| compound | case | theory | remark | net charge of the adsorbed species by Bader analysis [e] | ΔWF on adsorption [eV] | highest harmonic wavenumber of the adsorbate [cm-1] |
|---|---|---|---|---|---|---|
| CH$_{3}$ on F-precovered Ir(211) (12.8 F/nm²) | cell cross-section 1.09 nm^2 | rev-vdW-DF2 | the layer rearranges into a higher form than its reference, and a lower one may exist | 0.09 | -0.45 | 3069 |
| RuCl₂(CO)₃ adsorbed on Ru(0001) with an Si precoverage of 12.6 nm⁻² | slab cell with a surface area of 1.59 nm² | rev-vdW-DF2 | the surface itself rearranges; an adsorbed state may be short-lived; it may split as it lands; the layer has a lower arrangement that the search missed; the search may have missed a lower arrangement of the layer | -1.74 | 0.05 | 2030 |